| crystal | system | method | Q_ads [kJ/mol] |
|---|---|---|---|
| CFI-framework SiO2 at 330 K and 3 bar | SF6 only | r²SCAN-D4 | 36.1 |